{"formula": "BiSiSe3", "sg": "R-3", "xc": "HSE", "computed least direct gap [eV]": 1.30, "computed band gap with spin-orbit coupling [eV]": 0.72, "computed least direct gap with spin-orbit coupling [eV]": 0.72}
{"formula": "cubic ZnO2", "xc": "r²SCAN", "field gradient Vzz (Zn) [×10²¹ V/m²]": 0.31, "field gradient's asymmetry (Zn)": 0.00, "quadrupole coupling size (Zn) [MHz]": 0.925, "highest NQR line (Zn) [MHz]": 0.277, "field gradient Vzz (O) [×10²¹ V/m²]": 28.6, "field gradient's asymmetry (O)": 0.00}